When Mg on Si's site next to a vacancy of C in 4H-SiC [P63mc] (4H polytype, charge +1, spin 1/2, on the hexagonal site of Si and the quasi-cubic site of C, about C1 symmetry, nucleus: C with 3 Si at 1.82 to 1.84 Å and 1 Mg at 2.09 Å, 3.39 Å from the atom with the most spin) is calculated with HSE, the isotropic ¹³C hyperfine coupling constant is 10.9 MHz, the anisotropic ¹³C HFC A_aniso (A∥ = A_iso + 2A_aniso) is 6.39 MHz, the site spin magnetisation (Voronoi-cell integration) is 0.062 electrons, the spin-up minus spin-down s occupation in the atom's PAW sphere is 0.003 electrons and the atomic p spin population ρ_p (PAW sphere) is 0.035 electrons.